Compound, Space group, System, Functional, Electron band mass [m₀]
monoclinic benzene (C6H6), P21/c, at 1 GPa, HSE06+D3, 1.23
monoclinic ZrGeO4, Cm, lattice fixed to that of TiGeO4, LAK, 0.62
KInP2S7, C2, at 1 GPa, DFT-LDA, 0.97
triclinic C18H10Se4, P-1, -, rVV10, 0.64